Computed values

As in place of N at the interface of In0.25Ga0.75N on GaN(0001), 2.85×10¹⁴ per cm² by HSE06 -> energy relative to the main interface site (in place of N, in the interior of GaN) 0.46 eV, energy relative to the main interface site (in place of N, in the first atomic layer of In0.25Ga0.75N) 0.00 eV, energy relative to the main interface site (in place of N, in the interior of In0.25Ga0.75N) 0.14 eV
a-Al2O3 with a crystalline TaZrC2 overlayer, with 4.5 interfacial O atoms per nm² by r2SCAN (remark: a learned potential made the glass) -> work function of the parted electrode 4.687 eV
Cr(100) (Im-3m)/VN(100) (Fm-3m) stack by r2SCAN+rVV10 -> shortest distance across 1.95 Å, contact potential 0.02 eV
Ru(0001) on CeO2(110) (fluorite structure) by r2SCAN+rVV10 -> spacing 1.91 Å
MgPdF6(01-12) (R-3)/ScTaO4(010) (P2/c) stack by r2SCAN+rVV10 -> work of separation 0.86 J/m², shortest distance across 2.11 Å, interface dipole 1.48 eV
Zr(0001) (P63/mmc)/NbBO4(100) (I41/amd) by r2SCAN+rVV10 with HSE06 band edges (remark: this method failed a lab check: a barrier's change between two metals on one substrate) -> electron barrier 0.44 eV, hole barrier 3.87 eV
TiSi2(001) (Fddd)/PbTiO3(100) (P4mm) stack by r2SCAN+rVV10 (remark: this method failed a lab check: work of separation) -> work of separation 1.68 J/m²
In in place of Ge or Si at the interface of Ge on Si(110), 0.8×10¹⁴ per cm² by r2SCAN -> segregation energy (from the interior of Si) -0.37 eV, segregation energy (from the interior of Ge) 0.01 eV